{"compound": "Cr₃La₄O₆I₆", "space_group": "Pm", "method": "r2SCAN+U", "remark": "the magnetic order is undecided", "largest atomic moment [μB]": 3.72, "magnetisation [T]": 0.10, "lead of parallel spins over the best other order [meV per magnetic atom]": -53.4}
{"compound": "Na₃AlB₂O₆", "space_group": "P-3m1", "method": "DFT-HSE06", "calculated least direct gap [eV]": 4.62}
{"compound": "HfCr₂MgN₄", "space_group": "P2/m", "method": "DFT-HSE06", "volume [Å³/atom]": 10}
{"compound": "In₂MgSe₄", "space_group": "I-42m", "method": "r2SCAN+rVV10", "net magnetic moment [μB/atom]": 0.0}
{"compound": "FeLiP₂O₇", "space_group": "C2", "method": "PBE+U", "density [g/cm³]": 3.26}
{"compound": "Pd₃Se₄Cl₂", "space_group": "C2/m", "method": "optB86b-vdW", "density [g/cm³]": 5.94, "energy above competing phases [meV/atom]": 42}
{"compound": "SnGa₂BaSe₆", "space_group": "P1", "system": "start: r²SCAN", "expt.": "SnGa2BaSe6 (trigonal, R3): band gap = 1.95 eV", "method": "GW (G0W0 from r2SCAN)", "calculated band gap [eV]": 2.9}
{"compound": "Mn₂NaAs₂", "space_group": "P-3m1", "method": "DFT-r2SCAN", "net magnetic moment [μB/atom]": 0.0}